Simulation summary

## ordered Sc0.125Al0.875N in Cm, No. 8, substitutional Ba on the Sc site, ordered alloy
DD-RSH-CAM results
Ba–N nearest-neighbour bond length for charge -1: 2.36 angstrom
off-centre displacement of the Ba atom at charge -1: 0.20 angstrom

## α-Si3N4, substitutional Ba on the Si site, at the 6c position, 4 × N at ⟨d⟩ = 1.74 Å
DD-RSH-CAM results
remark: this charge state isn't settled
Ba–N nearest-neighbour bond length for charge +1: 2.52 angstrom
off-centre displacement of the Ba atom at charge +1: 2.33 angstrom
Ba–N nearest-neighbour bond length for charge 0: 2.53 angstrom
off-centre displacement of the Ba atom at charge 0: 2.28 angstrom
Ba–N nearest-neighbour bond length for charge -1: 2.54 angstrom
off-centre displacement of the Ba atom at charge -1: 2.30 angstrom

## hexagonal BN, substitutional Ba on the B site
r2SCAN+rVV10 results
remark: this charge state isn't settled
Ba–N nearest-neighbour bond length for charge +1: 2.55 angstrom
off-centre displacement of the Ba atom at charge +1: 1.39 angstrom

## hexagonal GaN, substitutional Ba on the Ga site
r²SCAN results
Ba–N nearest-neighbour bond length for charge 0: 2.36 angstrom
off-centre displacement of the Ba atom at charge 0: 0.26 angstrom
Ba–N nearest-neighbour bond length for charge -1: 2.41 angstrom
off-centre displacement of the Ba atom at charge -1: 0.20 angstrom